DFT results

[rev-vdW-DF2//r²SCAN+rVV10] dried amorphous SiO2, with strained, exposed Si and 1.4 free OH per nm², reaction O-H* + InMe3 → O-InMe2* + CH4 (first ligand exchange), simulation cell of area 1.45 nm² (remark: not checked against measurements; may bind too strongly, as part of the slab is held; one patch of a glass that a learned potential made): binding energy of the reactant to the surface (negative if bound) = -0.75 eV
[HSE06-D3(BJ)//r²SCAN+rVV10] hydrogen-terminated germanium (110) with one Ge-H bond per top-layer atom, etch step F2(g) → F (on a further Ge) + F (on a further H), with the surface's Ge-Ge and Ge-H parted, which frees HF, with the surface's Ge-Ge formed (the first reaction of F2 near the Ge-Ge back bond of (*Ge)(*GeH)GeF2; once the site has reacted with 1 HF), in-plane cell area of 1.36 nm² (remark: not checked against measurements): adsorption energy ΔE_ads of the unreacted species (more negative = more strongly bound) = -0.06 eV, energy change on forming the product from the separated reactants = -5.28 eV
[HSE06-D3(BJ)//r²SCAN+rVV10] clean Si(111)-(2×2) with adatoms, reaction B(CH3)3(g) → B(CH3)2* + CH3* (dissociative adsorption; B(CH3)2 goes to the Si rest atom and CH3 to the Si adatom) at an adatom and the nearest rest atom (bare Si and bare Si), surface supercell of 1.54 nm² (remark: not checked against measurements): E_ads of the unreacted molecule (negative = bound) = -0.74 eV, E(product) − E(separated reactants) = -1.93 eV